## MgZrF6 (magnesium fluorozirconate) in #123, +1.6% (001) biaxial strain
PBE0 results
volume: 17 Å³/atom

## Ru4Ir5 in #139
DFT-HSE06 results
volume: 14 Å³/atom

## InSc2CSn in P4/mmm
DFT-PBEsol results
volume: 18 Å³/atom

## Zn5SeTe4 in Cm, +2% uniaxial strain along [001]
DFT-PBEsol results
volume: 27 Å³/atom